Computed values

- Cd2SnO4 [Pbam]: DFT (r2SCAN) volumetric mass density 7.62 g cm⁻³, formation energy with respect to competing phases -16 meV per atom, cohesive energy 3.94 eV atom⁻¹
- AlTi2O5 [C2/m]: DFT (r2SCAN) volumetric mass density 3.88 g cm⁻³, formation energy with respect to competing phases 27 meV per atom, cohesive energy 6.65 eV atom⁻¹, DOS at E$_{F}$ 0.19 per eV per atom
- Ca$_{2}$BiScO$_{6}$ [P2$_{1}$/c]: DFT (r2SCAN) ion-clamped dielectric constant (r²SCAN) 4.44
- CrMoF6 [R-3], (01-12) surface: r2SCAN+U IP 7.79 eV
- Cd$_{2}$SiO$_{4}$ [Pnma]: hybrid DFT (HSE06) formation energy -1.92 eV atom⁻¹
- Ca3AlAs3 [Pnma]: DFT (r2SCAN) largest eigenvalue of κ$_{lat}$ (r2SCAN, phonon BTE, T = 300 K) 3.68 W m-1 K-1
- InGaTeO$_{6}$ [P321]: DFT (r2SCAN) net spin moment 0.00 Bohr magnetons per atom
- Sr$_{3}$Ta$_{2}$O$_{7}$ [I4/mmm]: DFT (r2SCAN) volumetric mass density 7.31 g cm⁻³, formation energy with respect to competing phases 78 meV per atom, cohesive energy 6.53 eV atom⁻¹, DOS at E$_{F}$ 0.20 per eV per atom
- Ba3Ru2TaO9 [P63/mmc]: DFT (r2SCAN) modulus of rigidity (G) 64 GPa, elastic modulus 169 GPa
- Mg$_{6}$NiO$_{8}$ [Fm$\bar{3}$m]: Boltzmann equation in r2SCAN+U relative contribution of phonon coherences to the lattice thermal conductivity at 300 K (BTE, r2SCAN+U) 3.62 %, κ$_{L}$,max/κ$_{L}$,min at 300 K from the r²SCAN+U phonon BTE 1.00, r2SCAN+U BTE phonon thermal conductivity κ$_{ph}$ in the direction of poorest heat conduction at 300 K 20.51 W m-1 K-1, r2SCAN+U BTE mode-averaged phonon linewidth normalized by frequency at 300 K 0.71 %, κ$_{l}$,avg at T = 300 K from r²SCAN+U 20.5 W m-1 K-1
- ordered Ga$_{0.75}$Al$_{0.25}$P [I$\bar{4}$2m]: G₀W₀@r2SCAN, with spin-orbit coupling where it matters, at 300 K G0W0 hole density-of-states effective mass 0.97 mₑ
- Sr$_{3}$Nb$_{4}$O$_{12}$ [Im$\bar{3}$m]: DFT (r2SCAN) optical transmission window width above the lowest-energy plasmon 2.39 eV, hyperbolic bandwidth 0.00 eV, C* (CIE L*C*h) 25, L* 18, a* (redness/greenness) 5, colour coordinate b* -24
- CuS$_{2}$Br$_{6}$(10$\bar{1}$) surface [P$\bar{1}$]: r2SCAN+rVV10 E$_{vac}$ − E$_{F}$ 5.93 eV
- NiAlTeO$_{6}$ [Pc]: r2SCAN+U maximum magnetic moment on an individual atom 1.05 Bohr magnetons, magnetization 0.00 T, E(lowest non-FM order) − E(FM) -1 meV per magnetic atom
- Bi$_{3}$ScS$_{6}$ [R$\bar{3}$]: AMSET without the carriers' screening of phonons (r2SCAN's bands fitted to HSE06's, with spin-orbit coupling) AMSET thermopower at 600 K for 10¹⁹ cm⁻³ hole doping 524 uV/K, intrinsic hole–polar-phonon scattering rate at 600 K 360.2 per ps, relative contribution of polar optical phonons to hole scattering in the pure crystal at 600 K 93 %, σ (p = 10¹⁹ cm⁻³, 600 K, AMSET) 3 S/cm
- BaNb$_{2}$O$_{3}$(AsO$_{4}$)$_{2}$ [R$\bar{3}$c]: DFT (r2SCAN) a-axis lattice thermal conductivity at 300 K (r2SCAN, phonon BTE) 1.36 W m-1 K-1, BTE-calculated b-direction phonon thermal conductivity κ$_{ph}$ at 300 K in r2SCAN 1.36 W m-1 K-1, lattice contribution to the c-axis thermal conductivity at 300 K from Boltzmann transport theory at the r2SCAN level 1.05 W m-1 K-1, Λ at κ$_{cum}$/κ$_{L}$ = 0.5 (r2SCAN phonon BTE, 300 K) 1.7 nm, average lattice thermal conductivity κ$_{L}$ at 300 K without isotope scattering (Boltzmann transport equation, r2SCAN) 1.26 W m-1 K-1, four-phonon (4ph) share of scattering among the phonons responsible for heat transport at 300 K from the Peierls–Boltzmann equation in r2SCAN 21.7 %
- Ba$_{7}$SrTi$_{8}$O$_{24}$ [I4mm]: hybrid DFT (HSE06) calculated SOC-corrected band gap 3.37 eV, volumetric mass density 5.90 g cm⁻³, formation energy with respect to competing phases 4 meV per atom
- Sr$_{6}$Bi$_{3}$O [Cmc2$_{1}$]: r2SCAN+rVV10 calculated VBM–CBM gap 0.00 eV
- Fe$_{2}$Co$_{3}$Ga(11$\bar{2}$0) surface [P$\bar{3}$m1]: DFT (r2SCAN) E$_{vac}$ − E$_{F}$ 4.78 eV
- Fe$_{13}$Ge$_{3}$ [Pm$\bar{3}$m]: DFT (PBEsol) mean current spin polarization ⟨P⟩ (e-ph scattering only) 60 %, phonon-limited current spin polarization P, maximized over direction 60 %, abs(mean current spin polarization), e–ph scattering only 60 %, phonon-limited resistivity along the most conductive direction at 300 K 31.24 micro-ohm cm
- TiCo$_{3}$Ga$_{2}$ [P$\bar{3}$m1]: r2SCAN, for the best-conducting or the mean polarisation (remark: above a zero of ε1 at 0.81 eV that is too damped to count) lowest plasmon energy ħω_p (highest-conductivity or averaged polarization) 16.64 eV
- Na$_{3}$VO$_{4}$ [Pmn2$_{1}$]: DFT (r2SCAN) bulk modulus 50 GPa
- MgSbF5 [P21/c]: an optimally tuned hybrid (PBE-based) tuned SR EXX fraction 47.7 %, quadratic spread of the Wannier function used to tune the functional 4.52 Å²
- K$_{2}$Mg$_{2}$Si$_{2}$O$_{7}$ [P$\bar{3}$1m]: hybrid DFT (HSE06) calculated minimum direct band gap 7.10 eV
- Sr$_{2}$SbBr [R$\bar{3}$m]: r2SCAN+rVV10 volumetric mass density 4.33 g cm⁻³, formation energy with respect to competing phases 45 meV per atom, cohesive energy 3.74 eV atom⁻¹
- PbMg$_{2}$GeN$_{4}$ [Pmn2$_{1}$]: HSE06 with spin-orbit coupling electron density-of-states effective mass on the n side 0.23 mₑ, calculated offset of the lowest direct gap above the band gap 0.00 eV
- stannite-type Cu$_{2}$ZnSiTe$_{4}$: a symmetry test for polarity (on r2SCAN+rVV10's structure) intrinsic ferroelectric switching field E$_{sw}$ 0 MV/cm
- KIn$_{5}$S$_{8}$ [C2/m]: r2SCAN+rVV10 average volume per atom 23.5 A^3/atom
- CdZnGe$_{2}$P$_{4}$ [P2$_{1}$2$_{1}$2]: hybrid DFT (HSE06) net spin moment 0.00 Bohr magnetons per atom
- Pd$_{5}$SbP [P4/mmm]: DFT (r2SCAN) imaginary part of the interband dielectric function averaged over 800–2500 nm 25.4, ⟨σ$_{abs}$⟩/V over the 700–1350 nm band for a small sphere in H₂O 6.7 μm² per μm³, ⟨σ$_{abs}$⟩/V over the 400–700 nm band for a small sphere in H₂O 16.4 μm² per μm³
- Ba4In2Te2Se5 [P4/mbm], (100) surface: r2SCAN+rVV10 γ$_{surf}$ 0.53 J/m^2
- Zn$_{3}$GaO$_{4}$ [I$\bar{4}$2m]: DFT (r2SCAN) minimum over directions of the phonon-limited resistivity ρ at 300 K (r2SCAN, with SOC correction if any) 18.28 micro-ohm cm